First-principles data

| crystal | space group | case | method | remark | result |
|---|---|---|---|---|---|
| TiW₂ | Fd3̄m | - | r2SCAN-L | - | density of states within about 0.4 eV of the Fermi level 0.518 states/eV per atom |
| InAl3P3As | Cm | neutral In vacancy, 48-atom cell | PBEsol | - | calculated widest gap near the Fermi level 1.181 eV; calculated gap between filled and empty levels 0.000 eV |
| Y₂Au₃AgGa₄ | P4̄m2 | - | r2SCAN | - | density of states within about 0.4 eV of the Fermi level 0.429 states/eV per atom |
| SrPtZn | - | (101̄0)-oriented film, ca. 12 Å thick, in the ordered crystal's own setting, outermost Sr sites occupied by Ca | HSE06 | - | work function 2.72 eV |
| TaWSe₂Te₂ | P3m1 | neutral Ta vacancy (next to 3 Se and 3 Te), 36-atom simulation cell, with respect to the elemental phases | r2SCAN+rVV10 | - | defect formation energy 3.02 eV |
| HgZn2SeTe2 | Pm | - | PBEsol | - | energy of formation -0.35 eV/atom |
| Pb₄SnTe₅ | Immm | (100) surface plane, 4.5 Å thick film | HSE03 | - | ionization energy 4.79 eV |
| Cu₂ZrS₃ | C2/m | - | PBEsol | - | calculated smallest direct gap 0.467 eV |
| CoPtF₆ | R3̄ | Co-site Ni, 1/4 substitution | B3PW91 | - | calculated widest gap near the Fermi level 3.386 eV; calculated gap between filled and empty levels 3.386 eV; net spin moment of the cell 11 μB; largest spin moment on one atom 2.756 μB |
| Mg₂MnCl₆ | C2/m | atomically thin sheet, 1 monolayer | HSE06 | doubtful: it includes the strain energy of another functional's geometry | energy of formation -1.88 eV/atom |
| MnRh6Al5 | Cmmm | (010) surface, 6.3 Å film | r2SCAN | doubtful | spin polarisation near the Fermi level 16.96 % |
| Cu2In2Sb | C2/m | (100) surface, 12.8 Å film | r2SCAN | - | density of states within about 0.2 eV of the Fermi level 0.426 states/eV per atom |
| Pd₆Ag₅Sn | P2/m | neutral Pd on the Ag site (next to 2 Ag, 8 Pd and 2 Sn), 24-atom simulation cell, with respect to the elemental phases | r2SCAN | - | defect formation energy 0.01 eV |
| FePt₃ | P6₃/mmc | neutral H in an interstitial position, 24-atom cell, Pt-rich growth conditions | WC | doubtful: it includes the strain energy of another functional's geometry | defect formation energy 0.21 eV |
| AgSn | I4/m | (110) surface plane, 15.0 Å thick film | HSE12s | - | work function 4.29 eV |
| InGa₂P₂Sb | Imm2 | P-site Ge (next to 4 Ga), 1/10 substitution | HSE06 | - | substitution energy 1.09 eV |